Calculated properties

| formula | space group | system | functional | remark | result |
|---|---|---|---|---|---|
| rutile TiO2 | - | Hg on the Ti site, net spin moment: 0 μB for charge +2, 1 μB for charge +1 | HSE06 + one-dimensional multiphonon theory | one charge is never the lowest (negative U); depends on the cell's size; the host also self-traps holes; other routes probably dominate; such values missed their lab check badly, and real capture can be far faster | direct nonradiative multiphonon hole capture cross section at T = 300 K, initial charge state +1 8.3e-17 cm²; direct nonradiative multiphonon hole capture cross section at T = 150 K, initial charge state +1 1.2e-16 cm²; direct nonradiative multiphonon hole capture cross section at T = 450 K, initial charge state +1 6.3e-17 cm²; direct multiphonon hole capture coefficient at 300 K for the defect in charge state +1 6e-10 cm³/s; activation energy of the hole capture cross section near 300 K for charge state +1 -0.02 eV |
| monoclinic HfO2 | P2_1/c | O monovacancy adjacent to C on the O site, at O sites with 4 Hf neighbors (average 2.20 Å) and 3 Hf neighbors (average 2.08 Å), spin moment 0 μB in the +2 charge state and 1 μB in the +1 charge state, with the +2 charge state in a metastable structure | DD-r2SCAN + one-dimensional multiphonon theory with HSE06 coupling | one charge is never the lowest (negative U); a lower electronic state was found; the carrier changes its orbital on the way; one vibration describes it poorly; the host also self-traps holes; such values missed their lab check badly, and real capture can be far faster | direct nonradiative multiphonon hole capture cross section at T = 300 K, initial charge state +1 7.3e-21 cm² |
| α-Al2O3 | R-3c | Pt on Al's site, net spin 1 μB at charge +2 and 0 μB at charge +1 | HISS + one-dimensional multiphonon theory with HSE06 coupling | such values missed their lab check badly, and real capture can be far faster | direct nonradiative multiphonon hole capture cross section at T = 300 K, initial charge state +1 4.4e-19 cm² |
| beta-Ga2O3 | C2/m | Be on Ga's site next to a vacancy of O, on the Ga site with 6 O neighbours at a mean 2.00 Å and the O site with 3 Ga neighbours at a mean 1.87 Å, net spin 1 μB at charge 0 and 0 μB at charge -1, in a metastable form at charge 0 | HSE06 + one-dimensional multiphonon theory | one charge is never the lowest (negative U); the host also self-traps holes; from an extrapolated curve; other routes probably dominate; such values missed their lab check badly, and real capture can be far faster | direct nonradiative multiphonon hole capture cross section at T = 300 K, initial charge state -1 4.1e-17 cm²; direct nonradiative multiphonon hole capture cross section at T = 150 K, initial charge state -1 2.2e-17 cm²; direct nonradiative multiphonon hole capture cross section at T = 450 K, initial charge state -1 9.9e-17 cm²; direct multiphonon hole capture coefficient at 300 K for the defect in charge state -1 2.5e-10 cm³/s; activation energy of the hole capture cross section near 300 K for charge state -1 0.05 eV |
| wurtzite ZnO | P63mc | Co on Zn's site, net spin 4 μB at charge +1 and 3 μB at charge 0 | HSE06 + one-dimensional multiphonon theory | from an extrapolated curve; other routes probably dominate; such values missed their lab check badly, and real capture can be far faster | direct nonradiative multiphonon hole capture cross section at T = 300 K, initial charge state 0 1.3e-17 cm²; direct nonradiative multiphonon hole capture cross section at T = 150 K, initial charge state 0 1.8e-17 cm²; direct nonradiative multiphonon hole capture cross section at T = 450 K, initial charge state 0 1e-17 cm²; direct multiphonon hole capture coefficient at 300 K for the defect in charge state 0 1.1e-10 cm³/s; activation energy of the hole capture cross section near 300 K for charge state 0 -0.01 eV |
| zinc-blende ZnTe | - | Sc on the Zn site, net spin moment: 0 μB for charge +1, 1 μB for charge 0 | r2SCAN + one-dimensional multiphonon theory with HSE06 coupling | other routes probably dominate; depends on where the coupling is taken; such values missed their lab check badly, and real capture can be far faster | σ_n (direct multiphonon, 300 K, q = +1) 3.2e-17 cm² |
| rutile SnO2 | P4_2/mnm | P on the O site, net spin moment: 1 μB for charge +4, 0 μB for charge +3 | HSE06 + one-dimensional multiphonon theory | it has rearranged away from the named sites; one charge is never the lowest (negative U); the same atoms are lower as another defect; an unsure charge correction; from an extrapolated curve; near or past the s-wave limit, so it only shows fast capture; such values missed their lab check badly, and real capture can be far faster | σ_n (direct multiphonon, 300 K, q = +4) 3.3e-12 cm²; σ_n (direct multiphonon, 150 K, q = +4) 6.7e-12 cm²; σ_n (direct multiphonon, 450 K, q = +4) 2.1e-12 cm²; nonradiative electron capture coefficient at 300 K, direct multiphonon emission, for a center initially in charge state +4 8.1e-05 cm³/s; activation energy of the electron capture cross-section near 300 K, charge state +4 -0.03 eV |
| beta-Si3N4 | - | C on the Si site adjacent to C on the Si site, spin magnetic moments of 0 and 1 μB in charge states 0 and -1, respectively, metastable in charge state -1 | HSE06 + one-dimensional multiphonon theory | one charge is never the lowest (negative U); the pair isn't bound at some charges; other routes probably dominate; such values missed their lab check badly, and real capture can be far faster | direct nonradiative multiphonon hole capture cross section at T = 300 K, initial charge state -1 3e-23 cm²; direct nonradiative multiphonon hole capture cross section at T = 150 K, initial charge state -1 3e-23 cm²; direct nonradiative multiphonon hole capture cross section at T = 450 K, initial charge state -1 8e-23 cm²; direct multiphonon hole capture coefficient at 300 K for the defect in charge state -1 3.5e-16 cm³/s; activation energy of the hole capture cross section near 300 K for charge state -1 0.03 eV |
| diamond cubic Si | - | Ni at an interstitial site adjacent to a Bi substitutional, net spin moment: 0 μB for charge +1, 1 μB for charge 0 | r2SCAN + one-dimensional multiphonon theory with HSE06 coupling | the pair isn't bound at some charges; depends on the cell's size; other routes probably dominate; such values missed their lab check badly, and real capture can be far faster | σ_n (direct multiphonon, 300 K, q = +1) 1.9e-14 cm² |
| alpha-quartz SiO2 | P3_221 | S on the O site adjacent to F on the O site, spin magnetic moments of 1 and 0 μB in charge states 0 and -1, respectively, metastable in charge state -1 | DD-r2SCAN + one-dimensional multiphonon theory with HSE06 coupling | one charge is never the lowest (negative U); depends on where the coupling is taken; such values missed their lab check badly, and real capture can be far faster | σ_n (direct multiphonon, 300 K, q = 0) 7.6e-17 cm² |
| 3C-SiC | F-43m | vacancy of C, net spin 0 μB at charge +2 and 1 μB at charge +1 | HSE06 + one-dimensional multiphonon theory | such values missed their lab check badly, and real capture can be far faster | direct nonradiative multiphonon hole capture cross section at T = 300 K, initial charge state +1 8.1e-22 cm²; direct nonradiative multiphonon hole capture cross section at T = 150 K, initial charge state +1 3.5e-23 cm²; direct nonradiative multiphonon hole capture cross section at T = 450 K, initial charge state +1 8.2e-21 cm²; direct multiphonon hole capture coefficient at 300 K for the defect in charge state +1 7.2e-15 cm³/s; activation energy of the hole capture cross section near 300 K for charge state +1 0.14 eV |
| cubic In2O3 | - | Se on the O site, spin magnetic moments of 1 and 0 μB in charge states +3 and +2, respectively, metastable in charge state +2 | r2SCAN + one-dimensional multiphonon theory with HSE06 coupling | it has rearranged away from the named sites; one charge is never the lowest (negative U); other routes probably dominate; such values missed their lab check badly, and real capture can be far faster | σ_n (direct multiphonon, 300 K, q = +3) 9.7e-15 cm² |
| wurtzite AlN | - | Tc on the Al site, spin magnetic moments of 0 and 1 μB in charge states 0 and -1, respectively, metastable in charge state -1 | HISS + one-dimensional multiphonon theory with HSE06 coupling | from an extrapolated curve; such values missed their lab check badly, and real capture can be far faster | σ_n (direct multiphonon, 300 K, q = 0) 1.6e-19 cm² |
| wurtzite GaN | - | Sc on the Ga site adjacent to Li on the Ga site, net spin moment: 3 μB for charge +1, 2 μB for charge 0 | HSE06 + one-dimensional multiphonon theory | the same atoms are lower as another defect; the spin is unsure; the carrier changes its orbital on the way; from an extrapolated curve; such values missed their lab check badly, and real capture can be far faster | direct nonradiative multiphonon hole capture cross section at T = 300 K, initial charge state 0 8.1e-17 cm²; direct nonradiative multiphonon hole capture cross section at T = 150 K, initial charge state 0 1.2e-17 cm²; direct nonradiative multiphonon hole capture cross section at T = 450 K, initial charge state 0 1.9e-16 cm²; direct multiphonon hole capture coefficient at 300 K for the defect in charge state 0 8.1e-10 cm³/s; activation energy of the hole capture cross section near 300 K for charge state 0 0.06 eV |
| ZnGaInO4 | P2/m | F at an interstitial site adjacent to Hf on the In site, cation-ordered model, 6-fold O-coordinated In site, mean neighbour distance 2.19 Å, spin moment 1 μB at charge +1 and 0 μB at charge 0, higher-energy local minimum at charge 0 | r2SCAN + one-dimensional multiphonon theory with HSE06 coupling | from an extrapolated curve; other routes probably dominate; such values missed their lab check badly, and real capture can be far faster | direct nonradiative multiphonon hole capture cross section at T = 300 K, initial charge state 0 5.8e-20 cm² |
| zinc-blende ZnS | F-43m | Ag on the Zn site, net spin moment: 1 μB for charge 0, 0 μB for charge -1 | HSE06 + one-dimensional multiphonon theory | from an extrapolated curve; other routes probably dominate; such values missed their lab check badly, and real capture can be far faster | direct nonradiative multiphonon hole capture cross section at T = 300 K, initial charge state -1 3.5e-15 cm²; direct nonradiative multiphonon hole capture cross section at T = 150 K, initial charge state -1 1.2e-15 cm²; direct nonradiative multiphonon hole capture cross section at T = 450 K, initial charge state -1 7.9e-15 cm²; direct multiphonon hole capture coefficient at 300 K for the defect in charge state -1 4e-08 cm³/s; activation energy of the hole capture cross section near 300 K for charge state -1 0.05 eV |
| diamond-cubic Ge | - | N substitutional adjacent to a C substitutional, net spin moment: 1 μB for charge -2, 0 μB for charge -3 | HISS + one-dimensional multiphonon theory with HSE06 coupling | it has rearranged away from the named sites; one charge is never the lowest (negative U); such values missed their lab check badly, and real capture can be far faster | σ_n (direct multiphonon, 300 K, q = -2) 1.3e-16 cm² |
| sphalerite-type CdTe | - | Ru on the Cd site, spin magnetic moments of 3 and 4 μB in charge states +1 and 0, respectively, metastable in charge state +1 | DD-r2SCAN + one-dimensional multiphonon theory with HSE06 coupling | a lower electronic state was found; from an extrapolated curve; near or past the s-wave limit, so it only shows fast capture; such values missed their lab check badly, and real capture can be far faster | direct nonradiative multiphonon hole capture cross section at T = 300 K, initial charge state 0 9.6e-14 cm² |
| monoclinic ZrO2 | P21/c | vanadium (V, which isn't a vacancy) on Zr's site, net spin 0 μB at charge +1 and 1 μB at charge 0 | r2SCAN + one-dimensional multiphonon theory with HSE06 coupling | the host also self-traps holes; depends on where the coupling is taken; such values missed their lab check badly, and real capture can be far faster | direct nonradiative multiphonon hole capture cross section at T = 300 K, initial charge state 0 2.7e-16 cm² |
| argutite (GeO2) | - | N on the O site, spin magnetic moments of 1 and 0 μB in charge states +4 and +3, respectively, metastable in charge state +3 | DD-r2SCAN + one-dimensional multiphonon theory with HSE06 coupling | it has rearranged away from the named sites; the same atoms are lower as another defect; one charge is never the lowest (negative U); from an extrapolated curve; other routes probably dominate; depends on where the coupling is taken; such values missed their lab check badly, and real capture can be far faster | σ_n (direct multiphonon, 300 K, q = +4) 1.1e-18 cm² |
| diamond (C) | - | W substitutional, net spin moment: 0 μB for charge -2, 1 μB for charge -3 | DD-r2SCAN + one-dimensional multiphonon theory with HSE06 coupling | an unsure charge correction; the repulsion is overstated; depends on where the coupling is taken; such values missed their lab check badly, and real capture can be far faster | σ_n (direct multiphonon, 300 K, q = -2) 2.4e-22 cm² |
| HfSiO4 | I4_1/amd | Sn on the Hf site, net spin moment: 0 μB for charge 0, 1 μB for charge -1 | HISS + one-dimensional multiphonon theory with HSE06 coupling | one charge is never the lowest (negative U); such values missed their lab check badly, and real capture can be far faster | σ_n (direct multiphonon, 300 K, q = 0) 4.7e-16 cm² |
| hexagonal La2O3 | - | Cu on the La site, net spin moment: 1 μB for charge -1, 0 μB for charge -2 | HSE06 + one-dimensional multiphonon theory | it has rearranged away from the named sites; one vibration describes it poorly; the host also self-traps holes; other routes probably dominate; depends on where the coupling is taken; such values missed their lab check badly, and real capture can be far faster | direct nonradiative multiphonon hole capture cross section at T = 300 K, initial charge state -2 1.3e-15 cm²; direct nonradiative multiphonon hole capture cross section at T = 150 K, initial charge state -2 7.5e-16 cm²; direct nonradiative multiphonon hole capture cross section at T = 450 K, initial charge state -2 3.1e-15 cm²; direct multiphonon hole capture coefficient at 300 K for the defect in charge state -2 1e-08 cm³/s; activation energy of the hole capture cross section near 300 K for charge state -2 0.04 eV |
| cubic BAs | F-43m | vacancy of As, net spin 0 μB at charge +1 and 1 μB at charge 0 | r2SCAN + one-dimensional multiphonon theory with HSE06 coupling | the same atoms are lower as another defect; other routes probably dominate; such values missed their lab check badly, and real capture can be far faster | direct nonradiative multiphonon hole capture cross section at T = 300 K, initial charge state 0 5.4e-22 cm² |
| HfZrO4 | Pc | Sb on Hf's site, net spin 1 μB at charge -2 and 0 μB at charge -3, in a metastable form at charge -2 | r2SCAN + one-dimensional multiphonon theory with HSE06 coupling | one charge is never the lowest (negative U); the same atoms are lower as another defect; such values missed their lab check badly, and real capture can be far faster | σ_n (direct multiphonon, 300 K, q = -2) 2.6e-19 cm² |
| BN | F-43m | Cu on B's site, net spin 3 μB at charge +1 and 2 μB at charge 0 | r2SCAN + one-dimensional multiphonon theory with HSE06 coupling | such values missed their lab check badly, and real capture can be far faster | direct nonradiative multiphonon hole capture cross section at T = 300 K, initial charge state 0 3.2e-15 cm² |
| CuAu-I ordered In0.5Ga0.5As | - | Sb on the Ga site, net spin moment: 0 μB for charge +2, 1 μB for charge +1 | DD-r2SCAN + one-dimensional multiphonon theory with HSE06 coupling | other routes probably dominate; such values missed their lab check badly, and real capture can be far faster | direct nonradiative multiphonon hole capture cross section at T = 300 K, initial charge state +1 2.7e-18 cm² |
| zinc-blende InP | - | P self-interstitial, net spin moment: 0 μB for charge +3, 1 μB for charge +2 | DD-r2SCAN + one-dimensional multiphonon theory with HSE06 coupling | one charge is never the lowest (negative U); one vibration describes it poorly; from an extrapolated curve; other routes probably dominate; depends on where the coupling is taken; such values missed their lab check badly, and real capture can be far faster | σ_n (direct multiphonon, 300 K, q = +3) 1.3e-17 cm² |
| cubic GaP | - | P monovacancy, net spin moment: 0 μB for charge -1, 1 μB for charge -2 | DD-r2SCAN + one-dimensional multiphonon theory with HSE06 coupling | one charge is never the lowest (negative U); from an extrapolated curve; such values missed their lab check badly, and real capture can be far faster | σ_n (direct multiphonon, 300 K, q = -1) 6.2e-17 cm² |
| zinc-blende Si0.5Ge0.5 | - | Au on the Si site, ordered compound, not a random alloy, M_tot(q = 0) = 1 μB, M_tot(q = -1) = 0 μB | r2SCAN + one-dimensional multiphonon theory with HSE06 coupling | the spin is unsure; from an extrapolated curve; such values missed their lab check badly, and real capture can be far faster | σ_n (direct multiphonon, 300 K, q = 0) 1.8e-18 cm² |